* Pnma MoO₃ (100)/P2₁/m Zn₃Mo₂O₉ (001): r²SCAN+rVV10 work of separation 0.332 J/m², shortest distance across 2.53 Å, interface dipole 0.313 eV
* P4/mmm FePt (001)/Pnma Ba₃GeO (010): r²SCAN+rVV10 (remark: this method failed a lab check: work of separation) work of separation 1.39 J/m²
* P63/mmc Mg(0001) on P4/mbm V3B2(201): r²SCAN+rVV10 work of separation 2.55 J/m², shortest distance across 2.26 Å, contact potential -0.740 eV
* Imma Ca3GeO(110) on P42/mnm TiO2(110): r²SCAN+rVV10 work of separation 2.19 J/m², shortest distance across 1.84 Å, interface dipole -1.38 eV
* Pm3̄n Nb₃Pt (100)/Pnma NiSi (001): r²SCAN+rVV10 work of separation 4.75 J/m², shortest distance across 2.37 Å, contact potential -0.0163 eV
* Fm3̄m Al (111)/C2/m NbSb₂ (201̄): r²SCAN+rVV10 work of separation 1.36 J/m², shortest distance across 2.70 Å, contact potential -0.798 eV
* Fddd RuAl₂ (111)/Pnma CaH₂ (011): r²SCAN+rVV10 work of separation 1.54 J/m², shortest distance across 1.70 Å, interface dipole 1.62 eV
* Fd3̄m YNi₂ (110)/P6₃/mmc MnSb (101̄0): r²SCAN+rVV10 work of separation 2.50 J/m², shortest distance across 2.46 Å, contact potential -1.61 eV